Calculated properties

| Formula | System | Functional | Result |
|---|---|---|---|
| cyclo[C(C(C)(CH₃))CHCC(C)CHCH](ads) + O(ads) → cyclo[C(C(C)(CH₂))CHCC(C)CHCH](ads) + OH(ads) on Ru(101̄1) | - | rev-vdW-DF2 | breaking C-H bond distance at the TS 1.53 angstrom; H–O distance in the transition state, forming bond 1.12 angstrom; ν_imag of the transition state (magnitude, slab frozen) 922 1/cm; net charge on the adsorbate at the saddle point (Bader partitioning) -2.16 e; ZPE correction to the forward barrier -0.15 eV |
| reaction cyclo[C(CH2CH3)CH2CH2CHCH]* → EtCpH* + H* on Mo(110) | EtCpH: 1-ethylcyclopentadiene | rev-vdW-DF2 | breaking C-H bond distance at the TS 1.53 angstrom; ν_imag of the transition state (magnitude, slab frozen) 928 1/cm; net charge on the adsorbate at the saddle point (Bader partitioning) -1.07 e; ZPE correction to the forward barrier -0.12 eV |
| the reaction CH3C* + O* → CH2C* + OH* on Ir(111) | - | rev-vdW-DF2 | breaking C-H bond distance at the TS 1.36 angstrom; H–O distance in the transition state, forming bond 1.39 angstrom; ν_imag of the transition state (magnitude, slab frozen) 1474 1/cm; net charge on the adsorbate at the saddle point (Bader partitioning) -0.89 e; ZPE correction to the forward barrier -0.15 eV |
| CH₃CHCHCH₂* → CH₂CHCHCH₂* + H* on Rh(111) | - | rev-vdW-DF2 | breaking C-H bond distance at the TS 1.34 angstrom; ν_imag of the transition state (magnitude, slab frozen) 423 1/cm; net charge on the adsorbate at the saddle point (Bader partitioning) -0.02 e; ZPE correction to the forward barrier -0.12 eV |